Calculated properties

Compound, Case, Functional, Remark, Result
"AlN(0001), with NH2 on three in four of the top Al atoms and NH3 on the rest", "band of the torsion of NH3 bonded to Al (mixed with the motion of the slab's own bonds; one mode per cell), 1.0 nm² cell", DFT (PBEsol), "not checked against measurements; the slab has an unscreened polarization field; rough, from few k-points", "infrared intensity (per cell, summed over both in-plane directions) 0.7 km/mol"
clean ruthenium (0001) surface, "reaction SiMe3(NHSiMe3) → hmds* + H* (by N-H scission; SiMe3(NHSiMe3) = hexamethyldisilazane), 1.01 nm² surface unit cell", RPBE//r²SCAN+rVV10, r2SCAN+rVV10 missed its lab check on barriers, activation barrier (from the adsorbed state) 1.97 eV; transition-state energy (relative to the separated reactants) 2.79 eV
formation of [Hf(C4H3O6)(OH)2(H2O)]⁻ from aqueous [Hf(C4H3O6)(OH)(H2O)3] with release of H2O and H⁺, "ligand, in any protonation state: L-tartrate", r²SCAN-D4/SMD//B3LYP-D4 with no outer waters and a literature proton hydration energy, the same calculation in ωB97M-V/SMD missed its lab check; the method's mean absolute error on like measurements is 4.0 log units, pKa at 25 °C 1.6
amorphous phase of In-Ga-Zn-O with 4:1:1 cation stoichiometry, "O atom (bonded to 3 In; 3.81 Å from the defect) at interstitial H (charge +1; as a hydroxyl; nearest metals In at 2.4 Å, In at 2.8 Å, In at 2.8 Å, In at 2.9 Å and Ga at 3.0 Å)", LAK on r²SCAN geometries, such values missed their lab check; a learned potential made the glass, quadrupole coupling C_Q of ¹⁷O 4.96 MHz
reaction 2 RuH2(PF3)4(g) + 3/2 Si2H6(g) → Ru2Si3(s) + 8 PF3(g) + 13/2 H2(g), -, RPBE//rev-vdW-DF2, "this method missed its lab check, putting depositions too far uphill", electronic reaction energy 0.16 eV; reaction free energy with each gas at 1 bar (200 °C) -7.64 eV; reaction free energy with each gas at 1 bar (300 °C) -9.10 eV; reaction free energy with each gas at 1 bar (400 °C) -10.56 eV
surface reaction MoBr* + H* → Mo* + HBr* on the Si-terminated Mo3Si(110) surface, -, harmonic transition-state theory on r²SCAN+rVV10//rev-vdW-DF2, "the same calculation in rev-vdW-DF2 missed its lab check on barriers; only an estimate, as no saddle converged", "log10 of the forward rate constant in s⁻¹ (200 °C, per site at unit coverages) -7.1; log10 of the forward rate constant in s⁻¹ (300 °C, per site at unit coverages) -3.3; log10 of the forward rate constant in s⁻¹ (400 °C, per site at unit coverages) -0.6; log10 of the backward rate constant in s⁻¹ (300 °C, per site at unit coverages) 13.1"
Al2SiO5 with an amorphous structure, "one Ar atom, bottleneck geometry for a single cell: centre to nearest atom of the empty glass 1.58 Å, ring composition 4 Al, 2 Si and 6 O, shortest guest–glass separation Ar···O 2.51 Å", r²SCAN+rVV10, not checked against measurements; a learned potential made the glass; bonds of the glass change, "barrier to permeation (highest point of the easiest path through the glass, relative to the free gas) 3.71 eV; barrier to diffusion (highest point of the easiest path through the glass, relative to the lowest site) 3.59 eV; zero-point correction to the barrier to permeation 0.03 eV"
wurtzite AlN doped with 8.33% Sc on the cation sites, "(0001)-oriented film at +2% epitaxial strain, biaxial, one Al44Sc4N48 special quasirandom structure, uniform switching through the hexagonal layered (h-BN-type) phase", r²SCAN+rVV10, -, spontaneous polarization (half the charge switched along c) 119.1 μC/cm²; mean travel of the anions relative to the cations 1.070 Å; effective charge of an anion over its travel -3.04 e